- amorphous form of InGaZnO4, O atom (bonded to 2 In, 1 Ga and 1 Zn; 3.86 Å from the defect) at an O vacancy (charge +2; the missing O was bonded to 1 In and 3 Zn; nearest metals Zn at 2.0 Å, Zn at 2.1 Å, In at 2.3 Å, Zn at 2.6 Å and In at 3.2 Å): HSE06 on r2SCAN geometries (remark: such values missed their lab check; a learned potential made the glass) ¹⁷O NMR quadrupolar coupling parameter C_Q 1.58 MHz
- amorphous indium gallium zinc oxide with an atomic ratio of In:Ga:Zn = 2:1:2, O atom (bonded to 1 Ga and 3 Zn; 2.72 Å from the defect) at an O vacancy holding one H (charge +1; as H on metal; the missing O was bonded to 1 In, 1 Ga and 2 Zn; nearest metals Zn at 2.0 Å, Zn at 2.0 Å, Ga at 2.2 Å, In at 2.9 Å and Zn at 3.1 Å): LAK on r2SCAN geometries (remark: such values missed their lab check; a learned potential made the glass; includes a lasting rearrangement of the glass) ¹⁷O NMR quadrupolar coupling parameter C_Q -3.91 MHz
- amorphous indium gallium zinc oxide with an atomic ratio of In:Ga:Zn = 10:1:1, O atom (bonded to 2 In, 1 Ga and 1 Zn; to 2 In and 1 Ga without the defect; 2.51 Å from the defect) at an O vacancy holding two H (charge +2; as one H on metal and a hydroxyl; the missing O was bonded to 2 In, 1 Ga and 1 Zn; nearest metals In at 2.1 Å, Zn at 2.2 Å, In at 2.2 Å, Ga at 2.4 Å and Ga at 3.7 Å): r2SCAN meta-GGA (remark: such values missed their lab check; a learned potential made the glass) ¹⁷O NMR quadrupolar coupling parameter C_Q -3.03 MHz, η_Q 0.66
- amorphous indium gallium zinc oxide with an atomic ratio of In:Ga:Zn = 3:1:1, O atom (bonded to 3 In and 1 Zn; 3.38 Å from the defect) at an O vacancy (charge +2; the missing O was bonded to 2 In and 2 Zn; nearest metals In at 2.2 Å, In at 2.3 Å, Zn at 2.4 Å, Zn at 2.8 Å and Zn at 3.0 Å): r2SCAN meta-GGA (remark: such values missed their lab check; a learned potential made the glass) ¹⁷O NMR quadrupolar coupling parameter C_Q -2.01 MHz, η_Q 0.47
- amorphous In-Ga-Zn oxide (In:Ga:Zn = 4:2:3), O atom (bonded to 1 In, 1 Ga and 1 Zn; 3.17 Å from the defect) at interstitial H (charge +1; as a hydroxyl; nearest metals Zn at 2.5 Å, Zn at 2.7 Å, Zn at 2.8 Å, In at 2.9 Å and Ga at 3.6 Å): LAK on r2SCAN geometries (remark: such values missed their lab check; a learned potential made the glass) ¹⁷O NMR quadrupolar coupling parameter C_Q 3.98 MHz
- amorphous Ga2O3, O atom (neighbours Ga at 1.81 Å (which has 4 O), Ga at 1.96 Å (5 O), Ga at 2.07 Å (4 O); 2.69 Å from the defect) at interstitial H (charge -1; as H on metal; nearest metals Ga at 1.5 Å, Ga at 2.9 Å, Ga at 2.9 Å, Ga at 3.0 Å and Ga at 3.3 Å): HSE06 on r2SCAN geometries (remark: such values missed their lab check; a learned potential made the glass; usually not the lowest form at this charge) ¹⁷O NMR quadrupolar coupling parameter C_Q -6.07 MHz, η_Q 0.81
- amorphous indium-gallium oxide (3:1 In:Ga), O atom (bonded to 2 In and 1 Ga; 3.58 Å from the defect) at interstitial H (charge +1; as a hydroxyl; nearest metals In at 2.6 Å, In at 2.7 Å, In at 2.8 Å, In at 2.9 Å and In at 3.0 Å): LAK on r2SCAN geometries (remark: such values missed their lab check; a learned potential made the glass; includes a lasting rearrangement of the glass) ¹⁷O NMR quadrupolar coupling parameter C_Q 4.31 MHz
- amorphous indium gallium zinc oxide with an atomic ratio of In:Ga:Zn = 1:1:2, O atom (bonded to 2 Ga and 1 Zn; 3.83 Å from the defect) at an O vacancy holding two H (charge 0; as two H on metals; the missing O was bonded to 2 In and 2 Zn; nearest metals Zn at 2.1 Å, Zn at 2.2 Å, In at 2.2 Å, In at 2.5 Å and Zn at 3.5 Å): HSE06 on r2SCAN geometries (remark: such values missed their lab check; a learned potential made the glass) ¹⁷O NMR quadrupolar coupling parameter C_Q 6.21 MHz